DFT results

1. AlBP2 in R3m: DFT-LDA (remark: without LO-TO splitting) highest optical phonon frequency at Γ 723 cm-1